DFT results

- CuInTeS in I2<sub>1</sub>2<sub>1</sub>2<sub>1</sub>: HSE06+D3 ΔE<sub>f</sub> -0.43 eV/atom
- AgAlTeS in Cc: r2SCAN ΔE<sub>f</sub> -0.64 eV/atom
- Mg<sub>3</sub>SeS<sub>2</sub> in P-3m1: r²SCAN+rVV10 ΔE<sub>f</sub> -1.61 eV/atom
- Ba<sub>2</sub>DyBiO<sub>6</sub> in C2/m: r2SCAN ΔE<sub>f</sub> -2.68 eV/atom
- Zn2GeS4 in I-42m: r2SCAN ΔE<sub>f</sub> -0.73 eV/atom
- ZnAlPS in R3m: r²SCANh ΔE<sub>f</sub> -0.91 eV/atom
- Ti6Co7Ga16 in I4/mmm: r2SCAN ΔE<sub>f</sub> -0.34 eV/atom
- VMnP2 in Pmc21: r2SCAN ΔE<sub>f</sub> -0.71 eV/atom